Simulation summary

* alpha-Al2O3 (R-3c), Ni migration by the interstitial mechanism, path: the lowest for long-range travel, charge 0: GGA-PBEsol (remark: not checked against measurements) lowest eigenvalue of the saddle-point elastic dipole tensor relative to the orientation-averaged ground state (positive for lattice expansion) -1.5 eV, ΔP2 (ΔP1 ≤ ΔP2 ≤ ΔP3), principal values of the saddle-point elastic dipole minus the orientation-averaged ground-state dipole, positive = expansive 7.6 eV, largest principal value of the saddle-point elastic dipole tensor relative to the orientationally averaged ground-state dipole tensor (positive for lattice expansion) 16.7 eV
* tetragonal germanium dioxide, N_i migration, path: the lowest for long-range travel, charge +1: GGA-PBEsol (remark: not checked against measurements) lowest eigenvalue of the saddle-point elastic dipole tensor relative to the orientation-averaged ground state (positive for lattice expansion) -14.5 eV, ΔP2 (ΔP1 ≤ ΔP2 ≤ ΔP3), principal values of the saddle-point elastic dipole minus the orientation-averaged ground-state dipole, positive = expansive -3.5 eV, largest principal value of the saddle-point elastic dipole tensor relative to the orientationally averaged ground-state dipole tensor (positive for lattice expansion) 16.2 eV